Calculated properties

Compound, Space group, Functional, Maximum squared thickness-shear coupling factor [%], "Highest e31,f under substrate clamping [C/m2]", Highest piezoelectric harvester figure of merit [GPa]
austinite (calcium zinc arsenate hydroxide), -, r2SCAN, 0.3, 0.14, 0.23
RbSc(SeO3)2, P63mc, r2SCAN, 7.5, 0.22, 0.9
Ga2 P1 Sb1, P4̄m2, r2SCAN+rVV10 and r2SCAN, 1.0, 0.26, 0.54
F7 Mn1 Sc1, P2₁, r2SCAN+U and HSE06, 0.4, 0.21, 0.48
Cr2 Mg1 Se6 Sn1, R3, r2SCAN and HSE06, 0.8, 0.27, 0.5
Cu2CdSiTe2Se2, Fmm2, r2SCAN+rVV10 and r2SCAN, 0.6, 0.17, 0.26
Ag3 P1 Se4, Pmn2₁, r2SCAN, 3.8, 0.39, 1.4
CaMnTi2O6, P42mc, r2SCAN+U and HSE06, 6.6, 2.00, 8.7
La5InTe8, I-4, r2SCAN+rVV10 and r2SCAN, 1.8, 0.40, 0.74
terbium calcium oxyborate, Cm, r2SCAN, 7.8, 0.73, 5.6
weberite-type Ho₃TaO₇, -, r2SCAN, 0.2, 0.29, 0.42
B6 C1 Li1, Amm2, r2SCAN, 0.9, 0.34, 1.9